Simulation summary

PBEsol+DMFT run on 2H-NbS2 (space group P63/mmc) finished: max. long-lived d moment (PM state) = 0.248 Bohr magnetons, largest instantaneous d-shell magnetic moment = 1.692 Bohr magnetons
PBEsol+DMFT run on AlCr4Fe8Ga3 (space group P-43m) finished: max. long-lived d moment (PM state) = 2.265 Bohr magnetons, largest instantaneous d-shell magnetic moment = 2.747 Bohr magnetons
PBEsol+DMFT run on Mg2MnO6Pb (space group R3) finished: max. long-lived d moment (PM state) = 2.974 Bohr magnetons, largest instantaneous d-shell magnetic moment = 3.181 Bohr magnetons
PBEsol+DMFT run on BaSrFe2O6 (space group P4/mmm), neutral Ba vacancy, 40-atom cell finished: max. long-lived d moment (PM state) = 3.594 Bohr magnetons, largest instantaneous d-shell magnetic moment = 3.780 Bohr magnetons
PBEsol+DMFT run on AgBiNi3Pd3 (space group Amm2) finished: max. long-lived d moment (PM state) = 0.583 Bohr magnetons, largest instantaneous d-shell magnetic moment = 1.028 Bohr magnetons, mass enhancement factor = 3.006
PBEsol+DMFT run on T′-La2CuO4 (space group I4/mmm) finished: max. long-lived d moment (PM state) = 0.153 Bohr magnetons, largest instantaneous d-shell magnetic moment = 0.729 Bohr magnetons
PBEsol+DMFT run on Fe2GeMn (space group I4/mmm) finished: max. long-lived d moment (PM state) = 2.765 Bohr magnetons, largest instantaneous d-shell magnetic moment = 3.087 Bohr magnetons
PBEsol+DMFT run on Co4Fe3Ni5 (space group P2/m), neutral V_Ni (site 1 of 3), supercell size: 24 atoms finished: max. long-lived d moment (PM state) = 2.407 Bohr magnetons, largest instantaneous d-shell magnetic moment = 2.681 Bohr magnetons
PBEsol+DMFT run on HfFeGe (space group P4/nmm), neutral Ge vacancy, 24-atom cell finished: max. long-lived d moment (PM state) = 1.051 Bohr magnetons, largest instantaneous d-shell magnetic moment = 2.040 Bohr magnetons
PBEsol+DMFT run on Au2Ni (space group I4/mmm), Pt_Au, site fraction 1/18 finished: max. long-lived d moment (PM state) = 0.459 Bohr magnetons, largest instantaneous d-shell magnetic moment = 1.014 Bohr magnetons
PBEsol+DMFT run on Cr3GaC (space group Cmcm), (110) surface, 5.4 Å film finished: max. long-lived d moment (PM state) = 1.448 Bohr magnetons, largest instantaneous d-shell magnetic moment = 2.484 Bohr magnetons, mass enhancement factor = 2.126
PBEsol+DMFT run on majindeite (Mg2Mo3O8) (remark: doubtful: a label or description may not fit the structure that was computed) finished: max. long-lived d moment (PM state) = 0.056 Bohr magnetons, largest instantaneous d-shell magnetic moment = 1.578 Bohr magnetons